Simulation summary

## CoTh$_6$Tl$_2$ (space group P$\bar{6}$2m)
DFT-r2SCAN results
plasma frequency: 3.68 eV
rms Fermi velocity: 3.71 ×10⁵ m/s
resistivity times mean free path: 14.4 ×10⁻¹⁶ Ω m²
lowest plasma frequency: 2.79 eV
highest plasma frequency: 5.02 eV
resistivity times mean free path along best axis: 7.79 ×10⁻¹⁶ Ω m²

## AgFeZn$_6$ (space group P4/mmm)
DFT-r2SCAN results
plasma frequency: 4.64 eV
rms Fermi velocity: 5.76 ×10⁵ m/s
resistivity times mean free path: 15.2 ×10⁻¹⁶ Ω m²
lowest plasma frequency: 2.79 eV
highest plasma frequency: 5.33 eV
resistivity times mean free path along best axis: 12.0 ×10⁻¹⁶ Ω m²

## CuMgPdZr (space group F$\bar{4}$3m)
DFT-r2SCAN results
plasma frequency: 4.99 eV
rms Fermi velocity: 4.65 ×10⁵ m/s
resistivity times mean free path: 9.79 ×10⁻¹⁶ Ω m²

## Ir$_{12}$TaTi$_3$ (space group P4/mmm)
DFT-r2SCAN results
plasma frequency: 5.28 eV
rms Fermi velocity: 5.30 ×10⁵ m/s
resistivity times mean free path: 10.0 ×10⁻¹⁶ Ω m²
lowest plasma frequency: 4.89 eV
highest plasma frequency: 5.46 eV
resistivity times mean free path along best axis: 9.30 ×10⁻¹⁶ Ω m²